{"compound": "GaAcF6", "space_group": "R-3m", "system": "(11-20) surface, d_slab = 7.1 Å", "method": "PET-MAD-S 1.6 (machine-learned potential)", "surface energy per unit area [J/m2]": 0.39}
{"compound": "CuScSe2", "space_group": "C2/m", "system": "(1 0 0) surface, d_slab = 12.5 Å", "method": "HSE12s", "remark": "doubtful: it includes the strain energy of another functional's geometry", "surface energy per unit area [J/m2]": 0.28}